We ran PBEsol+DMFT on a (11-20)-oriented Cr2MoVN4 surface (space group P-6m2, hexagonal) (t_film = 5.5 Å) and found that its theoretical electronic band gap is 0.0 eV. We ran r²SCAN on a (001)-oriented Cr6Rh5Pt surface (space group Immm, orthorhombic) (t_film = 11.2 Å) and found that its theoretical electronic band gap is 0.0 eV. When CaCoB (space group P4/nmm, tetragonal) is calculated with PBEsol+DMFT, the theoretical electronic band gap is 0.0 eV. When a (100)-oriented LaNb2Al4 surface (space group I4/mmm, tetragonal) (t_film = 10.5 Å) is calculated with r2SCAN+SOC, the theoretical electronic band gap is 0.0 eV. We ran r²SCAN on a (100)-oriented Ca3Ag2 surface (space group P4/mbm, tetragonal) (t_film = 12.0 Å) and found that its theoretical electronic band gap is 0.0 eV. We ran HSE on ordered In0.5Al0.5Se (space group P-1, triclinic) and found that its theoretical electronic band gap is 0.9 eV. When Sr3CoC3P2N (space group Pm, monoclinic) is calculated with GGA-PBEsol, the theoretical electronic band gap is 0.4 eV. We ran HSE12s on a two-dimensional structure of HfSTe (space group P3m1, trigonal) (1-layer) and found that its theoretical electronic band gap is 0.5 eV. We ran HSE12 on a (010)-oriented Hg2Zn2STe3 surface (space group Cm, monoclinic) (t_film = 8.7 Å) and found that its theoretical electronic band gap is 2.2 eV. We ran B3LYP on In3GaSe4 (space group Cm) and found that its theoretical electronic band gap is 1.4 eV. We ran OFR2 on BaIrPtS2O4 (space group C2, monoclinic) and found that its theoretical electronic band gap is 0.0 eV. We ran LDA on the (110) surface of Ag2SnTe3 (space group Cmc21) (20.2 Å film) and found that its theoretical electronic band gap is 0.3 eV. As measured, bulk Ag2SnTe3 (phase not stated) has a band gap of 0.08 eV (thermal gap, transport).